Simulation summary

Compound & Functional & Remark & Result \\
\hline
the reaction CH3NH2* → CH2NH2* + H* on Al-terminated RuAl(100) & harmonic transition-state theory on optB88-vdW//rev-vdW-DF2 & the same calculation in rev-vdW-DF2 missed its lab check on barriers; the program warned about an electronic state & log10 kf(200 °C) in s⁻¹ -2.4; log10 kf(300 °C) in s⁻¹ 0.2; log10 kf(400 °C) in s⁻¹ 2.0 \\
the reaction C2H2* → 2 CH* on Ir(111) & harmonic transition-state theory on RPBE//rev-vdW-DF2 & - & log10 kf(200 °C) in s⁻¹ 6.4; log10 kf(300 °C) in s⁻¹ 7.5; log10 kf(400 °C) in s⁻¹ 8.3; log10(k_rev/s⁻¹) at 300 °C, per site at unit coverages 2.0; log10 of the reaction probability per incident gas molecule at 300 °C 0.0 \\
H-transfer step from adsorbed CH3N(CH2)CH3 to the Rh(111) surface, CH3N(CH2)CH3* → CH3N(CH)CH3* + H* & harmonic transition-state theory on RPBE//rev-vdW-DF2 & - & log10 kf(200 °C) in s⁻¹ 8.6; log10 kf(300 °C) in s⁻¹ 9.3; log10 kf(400 °C) in s⁻¹ 9.8; log10(k_rev/s⁻¹) at 300 °C, per site at unit coverages 7.4 \\
H-transfer step from adsorbed NH2NH to the Ru(10-15) surface, NH2NH* → NH2N* + H* & harmonic transition-state theory on RPBE//rev-vdW-DF2 & - & log10 kf(200 °C) in s⁻¹ 5.2; log10 kf(300 °C) in s⁻¹ 6.9; log10 kf(400 °C) in s⁻¹ 8.1; log10(k_rev/s⁻¹) at 300 °C, per site at unit coverages 5.4 \\